Computed values

## amorphous HfO2 with 6.7 OH per nm², tetrakis(dimethylamido)hafnium adsorbed on a full inhibitor layer of isopropanol (bound by iPrOH + OH* → C3H7O* + H2O; 5.0 per nm²), 1.19 nm² cell, gas at 10 Pa
transition-state theory on ωB97M-V//r²SCAN+rVV10 results
remark: not checked against measurements; one patch of a glass that a learned potential made; with estimated vibrations
log10 of the equilibrium fractional coverage by the intact molecule, ignoring reactions (250 °C): -7.9